Simulation summary

compound & space group & system & method & conduction band minimum below the vacuum level [eV] \\
\hline
GeSiN2O(001) slab & P21 & slab thickness = 14.4 Å & GGA-PBEsol & 3.8 \\
ordered Sn0.5Ge0.5Se0.25Te0.75(010) slab & Cm & slab thickness = 10.8 Å & LAK & 3.9 \\
GaInAsSb & R3m & (11-20) surface, 4.3 Å film & GGA-PBE & 3.6 \\
SiP2 & Pbam & nanosheet, number of layers: 3 & HSE & 4.0 \\
InSb & - & (110)-oriented slab, ~9 Å thick, outermost Sb replaced by As & r2SCAN+D3(BJ) & 4.2 \\
InI & - & (010)-oriented slab, ~12 Å thick, outermost In replaced by Na & GGA-PBEsol & 2.8 \\
ordered Mg0.25Cd0.25Zn0.5O(11-20) slab & P3m1 & slab thickness = 8.3 Å & GGA-PBEsol & 4.5 \\
WS3 & P4/ncc & sheet, 1 layer & HSE06@PBE & 4.3 \\